DFT results

compound  system  functional  remark  C_Q(⁷¹Ga) [MHz]
amorphous InGaZnO4 cooled from the melt at 3 K/ps  Ga atom (bonded to 5 O; 3.81 Å from the defect) at an O vacancy holding one H (charge +1; as H on metal; the missing O was bonded to 1 In, 1 Ga and 2 Zn; nearest metals Ga at 1.9 Å, Zn at 2.1 Å, Zn at 2.5 Å, In at 2.6 Å and Ga at 3.5 Å)  LAK on r2SCAN geometries  such values missed their lab check; a learned potential made the glass  -16.5